First-principles data

B$_2$Ba$_3$Ni$_7$ in R$\bar{3}$m by DFT-r2SCAN → electrons per atom (filled shells, Ba 5p) 5.9, band centre from the Fermi level (filled shells, Ba 5p) -13.61 eV, electrons per atom (filled shells, Ni 3d) 8.9, band centre from the Fermi level (filled shells, Ni 3d) -1.86 eV, electrons per atom (filled shells, B 2p) 2.9, band centre from the Fermi level (filled shells, B 2p) -3.95 eV
NaTlThCl6 in P-31c by r2SCAN+rVV10 → electrons per atom (filled shells, Cl 3p) 5.4, band centre from the valence band top (filled shells, Cl 3p) -1.85 eV
Al$_8$Ga$_3$La$_3$ in Immm by DFT-r2SCAN → electrons per atom (filled shells, La 5d) 2.4, band centre from the Fermi level (filled shells, La 5d) -2.45 eV, electrons per atom (filled shells, La 4f) 0.2, band centre from the Fermi level (filled shells, La 4f) -1.55 eV, electrons per atom (filled shells, Ga 4s) 1.1, band centre from the Fermi level (filled shells, Ga 4s) -6.18 eV
CoCrO$_4$·H$_2$O in C2/c by r2SCAN+U → electrons per atom (filled shells, Co 3d) 7.1, band centre from the valence band top (filled shells, Co 3d) -2.50 eV, electrons per atom (filled shells, Cr 3d) 3.9, band centre from the valence band top (filled shells, Cr 3d) -4.38 eV, electrons per atom (filled shells, O 2p) 4.8, band centre from the valence band top (filled shells, O 2p) -3.40 eV
Ge$_4$Ir$_3$ in C2/m by DFT-r2SCAN → electrons per atom (filled shells, Ir 5d) 8.1, band centre from the Fermi level (filled shells, Ir 5d) -3.07 eV, electrons per atom (filled shells, Ge 4s) 1.5, band centre from the Fermi level (filled shells, Ge 4s) -8.82 eV, electrons per atom (filled shells, Ge 4p) 2.5, band centre from the Fermi level (filled shells, Ge 4p) -3.72 eV
NiO$_{24}$P$_6$Zr$_4$ in Pc by r2SCAN+U → electrons per atom (filled shells, O 2p) 5.0, band centre from the valence band top (filled shells, O 2p) -2.72 eV
C$_{18}$H$_{12}$F$_4$MnN$_2$O$_6$ in P$\bar{1}$ by r2SCAN+rVV10 → electrons per atom (filled shells, N 2p) 3.4, band centre from the valence band top (filled shells, N 2p) -5.35 eV, electrons per atom (filled shells, H 1s) 0.6, band centre from the valence band top (filled shells, H 1s) -7.47 eV, electrons per atom (filled shells, Mn 3d) 5.2, band centre from the valence band top (filled shells, Mn 3d) -1.80 eV
Mg3CrH8 in P212121 by DFT-r2SCAN → electrons per atom (filled shells, Cr 3d) 6.0, band centre from the valence band top (filled shells, Cr 3d) -1.70 eV, electrons per atom (filled shells, H 1s) 1.4, band centre from the valence band top (filled shells, H 1s) -4.82 eV
Cu$_2$NiPd in Pmmn by DFT-r2SCAN → electrons per atom (filled shells, Ni 3d) 8.9, band centre from the Fermi level (filled shells, Ni 3d) -1.61 eV, electrons per atom (filled shells, Pd 4d) 9.5, band centre from the Fermi level (filled shells, Pd 4d) -3.24 eV, electrons per atom (filled shells, Cu 3d) 9.8, band centre from the Fermi level (filled shells, Cu 3d) -2.67 eV
AuCV$_3$ in Pm$\bar{3}$m by DFT-r2SCAN → electrons per atom (filled shells, V 3d) 3.9, band centre from the Fermi level (filled shells, V 3d) -2.05 eV, electrons per atom (filled shells, Au 5d) 9.5, band centre from the Fermi level (filled shells, Au 5d) -5.17 eV, electrons per atom (filled shells, C 2p) 3.4, band centre from the Fermi level (filled shells, C 2p) -4.29 eV
Ac$_4$O$_4$Se$_4$Ti in C2/m by DFT-r2SCAN → electrons per atom (filled shells, Ac 6d) 1.3, band centre from the valence band top (filled shells, Ac 6d) -2.76 eV, electrons per atom (filled shells, Ac 5f) 0.5, band centre from the valence band top (filled shells, Ac 5f) -2.24 eV, electrons per atom (filled shells, Ti 3d) 2.2, band centre from the valence band top (filled shells, Ti 3d) -3.10 eV
C$_2$NiTi$_4$ in Cmcm by DFT-r2SCAN → electrons per atom (filled shells, Ti 3d) 2.8, band centre from the Fermi level (filled shells, Ti 3d) -2.21 eV, electrons per atom (filled shells, Ni 3d) 8.8, band centre from the Fermi level (filled shells, Ni 3d) -2.53 eV, electrons per atom (filled shells, C 2p) 3.4, band centre from the Fermi level (filled shells, C 2p) -3.24 eV
GeRhZn in I4/mmm by DFT-r2SCAN → electrons per atom (filled shells, Rh 4d) 8.5, band centre from the Fermi level (filled shells, Rh 4d) -3.14 eV, electrons per atom (filled shells, Zn 3d) 10, band centre from the Fermi level (filled shells, Zn 3d) -7.75 eV, electrons per atom (filled shells, Ge 4s) 1.4, band centre from the Fermi level (filled shells, Ge 4s) -9.46 eV
Ca2CoGa3 in P63/mmc by DFT-r2SCAN → electrons per atom (filled shells, Co 3d) 7.9, band centre from the Fermi level (filled shells, Co 3d) -1.65 eV, electrons per atom (filled shells, Ga 4s) 1.3, band centre from the Fermi level (filled shells, Ga 4s) -6.20 eV, electrons per atom (filled shells, Ga 4p) 2.7, band centre from the Fermi level (filled shells, Ga 4p) -2.62 eV
Cl$_6$Fe$_2$Mn in Ibam by r2SCAN+U+rVV10 → electrons per atom (filled shells, Mn 3d) 5.2, band centre from the valence band top (filled shells, Mn 3d) -2.59 eV, electrons per atom (filled shells, Fe 3d) 6.2, band centre from the valence band top (filled shells, Fe 3d) -3.33 eV, electrons per atom (filled shells, Cl 3p) 5.6, band centre from the valence band top (filled shells, Cl 3p) -2.33 eV
IrLaMg$_3$ in P2$_1$/m by DFT-r2SCAN → electrons per atom (filled shells, La 5d) 2.7, band centre from the Fermi level (filled shells, La 5d) -2.31 eV, electrons per atom (filled shells, La 4f) 0.2, band centre from the Fermi level (filled shells, La 4f) -1.75 eV, electrons per atom (filled shells, Ir 5d) 8.3, band centre from the Fermi level (filled shells, Ir 5d) -2.42 eV
Ca$_3$Ge$_4$Ir$_4$ in I$\bar{4}$3m by DFT-r2SCAN → electrons per atom (filled shells, Ir 5d) 8.2, band centre from the Fermi level (filled shells, Ir 5d) -3.05 eV, electrons per atom (filled shells, Ge 4s) 1.5, band centre from the Fermi level (filled shells, Ge 4s) -9.30 eV, electrons per atom (filled shells, Ge 4p) 3.1, band centre from the Fermi level (filled shells, Ge 4p) -3.60 eV
Cu$_2$O$_{24}$P$_6$SbTi$_3$ in R3 by r2SCAN+U → electrons per atom (filled shells, Sb 5p) 1.1, band centre from the valence band top (filled shells, Sb 5p) -9.90 eV, electrons per atom (filled shells, P 3p) 1.0, band centre from the valence band top (filled shells, P 3p) -7.96 eV, electrons per atom (filled shells, O 2p) 5.0, band centre from the valence band top (filled shells, O 2p) -5.74 eV
Bi$_5$In$_7$ in Cm by r2SCAN+rVV10 → electrons per atom (filled shells, In 5s) 1.3, band centre from the Fermi level (filled shells, In 5s) -4.81 eV, electrons per atom (filled shells, In 5p) 1.7, electrons per atom (filled shells, Bi 6s) 1.8, band centre from the Fermi level (filled shells, Bi 6s) -10.72 eV, electrons per atom (filled shells, Bi 6p) 3.1
FrNiO$_2$ in C2/m by r2SCAN+U → electrons per atom (filled shells, Ni 3d) 8.1, band centre from the valence band top (filled shells, Ni 3d) -2.92 eV, electrons per atom (filled shells, O 2p) 5.0, band centre from the valence band top (filled shells, O 2p) -2.13 eV
IrO$_{16}$Ru$_7$ in Immm by DFT-r2SCAN → electrons per atom (filled shells, Ru 4d) 6.0, band centre from the Fermi level (filled shells, Ru 4d) -3.21 eV, electrons per atom (filled shells, Ir 5d) 6.6, band centre from the Fermi level (filled shells, Ir 5d) -3.74 eV, electrons per atom (filled shells, O 2p) 4.8, band centre from the Fermi level (filled shells, O 2p) -4.95 eV
Ir$_2$Sc$_7$Te$_2$ in Imm2 by DFT-r2SCAN → electrons per atom (filled shells, Te 5p) 4.6, band centre from the Fermi level (filled shells, Te 5p) -4.22 eV
CaRhSb$_2$ in P4/nmm by DFT-r2SCAN → electrons per atom (filled shells, Rh 4d) 8.5, band centre from the Fermi level (filled shells, Rh 4d) -2.85 eV, electrons per atom (filled shells, Sb 5s) 1.7, band centre from the Fermi level (filled shells, Sb 5s) -9.55 eV, electrons per atom (filled shells, Sb 5p) 3.7, band centre from the Fermi level (filled shells, Sb 5p) -3.09 eV
BIn$_2$Pt$_6$ in Fm$\bar{3}$m by DFT-r2SCAN → electrons per atom (filled shells, Pt 5d) 9.0, band centre from the Fermi level (filled shells, Pt 5d) -3.92 eV, electrons per atom (filled shells, In 5s) 1.1, band centre from the Fermi level (filled shells, In 5s) -7.22 eV, electrons per atom (filled shells, In 5p) 2.0, band centre from the Fermi level (filled shells, In 5p) -5.09 eV
B$_2$Ru$_5$Sc$_2$Zr in P4/mbm by DFT-r2SCAN → electrons per atom (filled shells, Sc 3d) 1.7, band centre from the Fermi level (filled shells, Sc 3d) -1.97 eV, electrons per atom (filled shells, Zr 4d) 3.0, band centre from the Fermi level (filled shells, Zr 4d) -2.37 eV, electrons per atom (filled shells, Ru 4d) 7.4, band centre from the Fermi level (filled shells, Ru 4d) -2.30 eV
As$_3$Cd$_2$KMg$_2$ in R$\bar{3}$m by r2SCAN+rVV10 → electrons per atom (filled shells, As 4p) 4.8, band centre from the valence band top (filled shells, As 4p) -2.49 eV
Na$_2$O$_4$ScY in P2/m by DFT-r2SCAN → electrons per atom (filled shells, Y 4d) 1.3, band centre from the valence band top (filled shells, Y 4d) -1.94 eV, electrons per atom (filled shells, Sc 3d) 1.2, band centre from the valence band top (filled shells, Sc 3d) -1.80 eV, electrons per atom (filled shells, O 2p) 5.1, band centre from the valence band top (filled shells, O 2p) -1.31 eV
Au$_7$Ge$_2$Sn$_2$ in C2/m by DFT-r2SCAN → electrons per atom (filled shells, Au 5d) 9.7, band centre from the Fermi level (filled shells, Au 5d) -4.72 eV, electrons per atom (filled shells, Sn 5s) 1.7, band centre from the Fermi level (filled shells, Sn 5s) -7.09 eV, electrons per atom (filled shells, Sn 5p) 2.5, band centre from the Fermi level (filled shells, Sn 5p) -3.62 eV
filled skutterudite CeFe4P12 in Im-3, No. 204 by DFT-r2SCAN → electrons per atom (filled shells, Ce 5d) 2.5, band centre from the valence band top (filled shells, Ce 5d) -4.77 eV, electrons per atom (filled shells, Ce 4f) 1.2, band centre from the valence band top (filled shells, Ce 4f) -1.07 eV, electrons per atom (filled shells, Fe 3d) 7.1, band centre from the valence band top (filled shells, Fe 3d) -1.68 eV
ZrFeIrGa in F-43m by DFT-r2SCAN → electrons per atom (filled shells, Ga 4s) 1.2, band centre from the Fermi level (filled shells, Ga 4s) -7.53 eV, electrons per atom (filled shells, Ga 4p) 2.5, band centre from the Fermi level (filled shells, Ga 4p) -3.58 eV
BaNi4As2 in R-3m by DFT-r2SCAN → electrons per atom (filled shells, As 4p) 4.1, band centre from the Fermi level (filled shells, As 4p) -4.18 eV
Ac3RuO6(BO3) in P63 by DFT-r2SCAN → electrons per atom (filled shells, B 2p) 1.0, band centre from the valence band top (filled shells, B 2p) -4.79 eV, electrons per atom (filled shells, O 2p) 4.7, band centre from the valence band top (filled shells, O 2p) -2.73 eV